DFT results

O_i near the a-HfO2/a-In2O3 interface, 0.0 Å into the amorphous HfO2 from interface 1, bonded to 1 Hf + 2 O at charge +2, bonded to 2 Hf + 1 In at charge -2 / HISS (remark: one site in one model; a metastable level in HSE06; not converged with the cell's size; the same calculation in HSE06 missed its lab check) / transition level above valence band of amorphous In2O3 (0/-1): 2.92 eV / transition level above valence band of amorphous In2O3 (-1/-2): 1.81 eV
RuO4* → RuO3* + O* on a RuSi(110) slab (CsCl type, Ru/Si-terminated) with a preadsorbed O coverage of 12.3 nm⁻², 0.97 nm² cell / r2SCAN+rVV10//rev-vdW-DF2 (remark: the same calculation in rev-vdW-DF2 missed its lab check on clean surfaces' barriers; the layer has a lower arrangement that the search missed; the barrier may be too high, as the path starts above the reactants' lowest state; the surface itself rearranges; the layer rearranges into a higher form than its reference, and a lower one may exist; the search may have missed a lower arrangement of the layer; may include a further rebuilding of the surface; an earlier saddle may be higher) / energy of the transition state less that on the clean surface, both relative to the gas: -0.40 eV